Simulation summary

Q: What does PBEsol give for SnCSi4 in P1?
A: The VRH shear modulus G is 63.44 GPa, the polycrystalline Young's modulus (Hill) is 157.3 GPa, the highest Γ-point phonon frequency of the simulation cell is 744.8 cm^-1, the SnSi2–CSi2 mixing energy (Cm endmembers as reference) is 34.52 meV/atom, the Poisson's ratio (Voigt–Reuss–Hill average) is 0.239 and the longitudinal sound speed in the polycrystalline material is 7.044 km/s.

Task: estimate the MACE-MPA-0 (machine-learned potential) result for Sn3O4 in P42/mbc, tetragonal.
Answer: highest Γ-point phonon frequency of the simulation cell 522.0 cm^-1